We ran DFT-LDA on MnCs2F5 (P4/mmm) (+0.5% biaxial strain in the (001) plane) (remark: not the ground state) and found that its volume is 19.7 Å³/atom.
We ran HSE06 hybrid DFT on Ga3Ba7O2 (Cmmm) and found that its volume is 31.8 Å³/atom.